Simulation summary

When the reaction C8H11O3Si* + H* → C8H12O3Si at a full inhibitor layer of trimethoxy(phenyl)silane (bound by SiPh(OMe)3 + H* → SiC8H11O2* + CH4O; 2.1 per nm²) on amorphous SiO$_{2}$ with 4.1×10¹⁴ OH/cm² (1.45 nm² cell) is calculated with transition-state theory on rev-vdW-DF2//r2SCAN+rVV10 (remark: r2SCAN+rVV10 missed its lab check on layers' densities and losses; one patch of a glass that a learned potential made; the reference surface relaxed to a lower form; the slab has a lower form; with estimated vibrations), the log₁₀ of the net reaction rate per surface site (s⁻¹) at 150 °C, side reactions ignored is -10.6, the log₁₀ of the net reaction rate per surface site (s⁻¹) at 250 °C, side reactions ignored is -4.9, the log₁₀ of the net reaction rate per surface site (s⁻¹) at 350 °C, side reactions ignored is -1.1 and the log₁₀ of the net reaction rate per surface site (s⁻¹) at 450 °C, side reactions ignored is 1.3.
When the reaction OH* + BuSH → SBu* + H2O (BuSH = butanethiol) on amorphous HfO$_{2}$ with 6.7×10¹⁴ OH/cm² (1.19 nm² cell, gas at 10 Pa) is calculated with transition-state theory on HSE06-D3(BJ)//r2SCAN+rVV10 (remark: r2SCAN+rVV10 missed its lab check on sticking probabilities; a lower path may exist; one patch of a glass that a learned potential made; the product can fall back, so it assumes a further step that takes 1 s; with estimated vibrations), the log₁₀ of the net reaction rate per surface site (s⁻¹) at 150 °C, side reactions ignored is -5.8, the log₁₀ of the net reaction rate per surface site (s⁻¹) at 250 °C, side reactions ignored is -3.9, the log₁₀ of the net reaction rate per surface site (s⁻¹) at 350 °C, side reactions ignored is -2.9 and the log₁₀ of the net reaction rate per surface site (s⁻¹) at 450 °C, side reactions ignored is -2.1.